DFT results

Calculations on a surface O atom (bonded to H and Si, and to Hf of the adsorbate; level with the adsorbate-free surface's top heavy atom) beside the adsorbed product of the step O-Hf(NEtMe)3* + MeOH → O-Hf(NEtMe)2(OMe)* + HNEtMe (earlier: Hf(NEtMe)4 binds at O-H and loses NEtMe as HNEtMe) on α-cristobalite SiO2(101) with 4.9 single silanols per nm² (coverage 0.61 per nm²) with r²SCAN on r²SCAN+rVV10 geometries (remark: the product may have lower forms) yield a ground-state q_Bader(O) of -1.48 e and a Bader charge on O in the core-hole state, including the charge of the hole of -0.90 e.

With r²SCAN on r²SCAN+rVV10 geometries, we obtain for an O atom (bonded to C) of intact adsorbed Mo(CO)6 on hydroxylated monoclinic HfO₂(-111) surface (2.3 terminal OH/nm², 2.3 bridging OH/nm²) (surface concentration Γ = 0.76 nm⁻²) (remark: a bond of the surface opens) a ground-state q_Bader(O) of -1.15 e, a Bader charge on O in the core-hole state, including the charge of the hole of -0.69 e and a ΔN_Bader of the adsorbate (core-hole state minus ground state, overestimates charge transfer) of 0.16.

With r²SCAN on r²SCAN+rVV10 geometries, we obtain for a surface O atom (bonded to 2 Al, and to Zr of the adsorbate; accepting an H bond from O; level with the adsorbate-free surface's top heavy atom) beside the adsorbed product of the step O-H* + ZrCl4 → O-ZrCl3* + HCl on (0001)-oriented α-Al₂O₃ with its surface hydroxylated to 15.3 bridging OH per nm² (surface concentration Γ = 0.73 nm⁻²) (remark: the product may have lower forms) a ground-state q_Bader(O) of -1.45 e and a Bader charge on O in the core-hole state, including the charge of the hole of -0.87 e.

Calculations on an O atom (bonded to Mo, and to Ti of the surface; accepting an H bond from O) of intact adsorbed MoOCl4 on TiN(111) with a complete O monolayer at the would-be N positions and 1/3 ML of H bound to O (surface concentration Γ = 1.08 nm⁻²) with r²SCAN on r²SCAN+rVV10 geometries (remark: an idealized termination; a bond of the surface opens) yield a ground-state q_Bader(O) of -1.03 e, a Bader charge on O in the core-hole state, including the charge of the hole of -0.71 e and a ΔN_Bader of the adsorbate (core-hole state minus ground state, overestimates charge transfer) of 0.81.

Calculations on a surface O atom (bonded to Ga, and to Mo of the adsorbate; level with the adsorbate-free surface's top heavy atom) beside the adsorbed product of the step O-H* + MoO2Cl2 → O-MoO2Cl* + HCl on amorphous InGaZnO₄ with 6.9 OH groups/nm² (surface concentration Γ = 0.86 nm⁻²) with r²SCAN on r²SCAN+rVV10 geometries (remark: one small patch, and a learned potential made the glass; the surface is metastable, as it has a lower form; the product may have lower forms) yield a ground-state q_Bader(O) of -1.10 e and a Bader charge on O in the core-hole state, including the charge of the hole of -0.69 e.

With r²SCAN, we obtain for a Cd dopant on a Ga site in β-Ga₂O₃ (charge -1, on the Ga site with 6 O at 1.94 to 2.07 Å, atom: O with 2 Ga at 1.80 Å and 1 Cd at 2.14 Å, 2.1 Å from the defect) an O Bader charge q (ground state) of -1.29 e and a defect-induced change in the Bader charge on oxygen of 0.01 e.

With r²SCAN, we obtain for interstitial H next to interstitial O in hexagonal La2O3 (P-3m1) (charge -1, on the O site with 6 La at 2.73 Å, atom: O with 1 H at 1.19 Å, 3 La at 2.28 to 2.36 Å and 2 O at 2.33 to 2.55 Å, part of the defect) an O Bader charge q (ground state) of -1.37 e.

With r²SCAN, we obtain for a pair made of a Si-on-N antisite defect and interstitial O in β-Si₃N₄ (charge -3, on the N site with 3 Si at 1.73 to 1.74 Å, atom: O with 3 Si at 1.77 to 1.85 Å and 1 N at 2.23 Å, part of the defect) an O Bader charge q (ground state) of -1.67 e.

Calculations on an O atom (in ClMoO2; bonded to Mo; one of 2 alike) of the adsorbed product of the step N-H* + MoO2Cl2 → N-MoO2Cl* + HCl on Si(100)-(2×1) slab with one NH₂ at the same end of every dimer in a row and one H at the opposite end (surface concentration Γ = 0.85 nm⁻²) with r²SCAN on r²SCAN+rVV10 geometries (remark: the product may have lower forms; less sure, as electrons probably drifted into a level that the hole pulls down) yield a Bader charge on O in the core-hole state, including the charge of the hole of -0.58 e and a ΔN_Bader of the adsorbate (core-hole state minus ground state, overestimates charge transfer) of 0.41.

Calculations on a hafnium–oxygen divacancy in monoclinic HfZrO₄ (Pc) (polar orthorhombic phase, Hf and Zr in alternate (001) planes, charge -2, on the O site with 2 Hf at 2.04 to 2.13 Å and 1 Zr at 2.17 Å, atom: O with 2 Zr at 2.04 to 2.15 Å and 1 Hf at 2.06 Å, 2.4 Å from the defect) with r²SCAN yield an O Bader charge q (ground state) of -1.29 e and a defect-induced change in the Bader charge on oxygen of 0.05 e.

Calculations on an O atom (in C10H10Co2O4; bonded to C, and to Rh of the surface) of reacted dicobalt hexacarbonyl tert-butylacetylene (split into C10H10Co2O4 (on Rh) and 2 × CO (on Rh)) on clean Rh(111) surface (surface concentration Γ = 1.01 nm⁻²) with r²SCAN on r²SCAN+rVV10 geometries (remark: other products may be lower) yield a ground-state q_Bader(O) of -1.10 e, a Bader charge on O in the core-hole state, including the charge of the hole of -0.74 e and a ΔN_Bader of the adsorbate (core-hole state minus ground state, overestimates charge transfer) of 0.89.

With r²SCAN on r²SCAN+rVV10 geometries, we obtain for a surface O atom (bonded to 2 H and Zr; donating an H bond to Br; 1.0 Å above the adsorbate-free surface's top heavy atom) beside reacted HBr (split into Br (on Zr) and H (on O)) on hydroxylated (-111) surface of monoclinic ZrO₂ with 4.5 bridging OH groups per nm² (surface concentration Γ = 0.75 nm⁻²) (remark: other products may be lower) a ground-state q_Bader(O) of -1.33 e and a Bader charge on O in the core-hole state, including the charge of the hole of -0.89 e.